Calculated properties

r2SCAN run on YInIr2O7 (Imma) finished: density of states within about 0.4 eV of the Fermi level = 0.424 states/eV per atom, shear modulus (Hill average) = 99.73 GPa, Young's modulus (Hill average) = 259.6 GPa, highest zone-centre vibration of the computed cell = 743.9 cm⁻¹, energy of mixing from Y2Ir2O7 and In2Ir2O7 in the Fd-3m structure = -7.520 meV/atom, Poisson's ratio (Hill average) = 0.302
HSE06 run on β-Pt2Si, aluminum-on-platinum substitution (11-fold site), 8.33% Al finished: density of states within about 0.4 eV of the Fermi level = 0.159 states/eV per atom